{"formula": "Y3Fe7Ni2", "sg": "R-3m", "xc": "DFT (r2SCAN)", "μ0M [T]": 1.00, "Fermi-level spin polarization [%]": -49}